Simulation summary

Sc4Pt4BiSb3 (P-43m) by r²SCAN → formation energy from the elements -1.25 eV atom⁻¹
TiW2Mo2C5 (P3m1) by HSE06 (remark: doubtful: it includes the strain energy of another functional's geometry) → formation energy from the elements -0.20 eV atom⁻¹
Ca2ScNbO6 (Fm-3m) by rev-vdW-DF2 (remark: doubtful: it includes the strain energy of another functional's geometry) → formation energy from the elements -3.25 eV atom⁻¹
InAlSe2Te (Cm) by TM (remark: doubtful: it includes the strain energy of another functional's geometry) → formation energy from the elements -0.51 eV atom⁻¹
SrCaHgF6 (Imm2) by r²SCAN+D3(BJ)-ATM → formation energy from the elements -3.38 eV atom⁻¹
Pb7S3Se4 (R3m) by LDA → formation energy from the elements -0.56 eV atom⁻¹
Mg3Zn3GeS8 (C2/m) by LDA → formation energy from the elements -0.94 eV atom⁻¹
Si2Se3 (R-3m) by r²SCAN+rVV10 → formation energy from the elements -0.22 eV atom⁻¹
CuAl3 (Pm-3m) by PET-OMAD-S (machine-learned potential) → formation energy from the elements -0.03 eV atom⁻¹
LaIrAsO (P4/nmm) by r²SCAN → formation energy from the elements -2.05 eV atom⁻¹
TaNbCo3Ni (R3m) by SevenNet-l3i5 (machine-learned potential) → formation energy from the elements -0.23 eV atom⁻¹
Ca2VO4 (Fd-3m) by PBEsol → formation energy from the elements -2.72 eV atom⁻¹
WCu4Al3 (P4/mmm) by HSE06 (remark: doubtful: it relaxed to a cell whose proportions differ from the given one's by over 8%) → formation energy from the elements -0.02 eV atom⁻¹
AgAuIn2S4 (I-4) by r²SCAN+SOC → formation energy from the elements -0.50 eV atom⁻¹
LiScTe2 (P3m1) by PBEsol → formation energy from the elements -1.14 eV atom⁻¹
Ti3N (P6322) by HSE06 → formation energy from the elements -1.08 eV atom⁻¹